According to r2SCAN, for the best-conducting or the mean polarisation, SnAlPt [F-43m, no. 216] (remark: above a zero of ε1 at 2.15 eV that is too damped to count) has an energy of the lowest-lying plasmon mode for the most conducting or the mean polarization of 15.70 eV.
At the r²SCAN level, Y2MgAu6 [I4/mmm] shows a magnetic moment of 0.0 μB per atom.
At the r2SCAN+DMFT at 600 K with no U on the anions, paramagnetic, from the conductivity under 0.5 eV level, calcium nickel nitride [P4_2/mmc, no. 131] (double counting: following, bands: r2scan, kelvin: 600, wavelength: 5000) shows a DMFT plasma frequency from the optical conductivity below 0.5 eV of 3.81 eV.
According to LDA, In9Er7O24 [R-3, no. 148] has a formation energy from the elements of -2.8 eV/atom.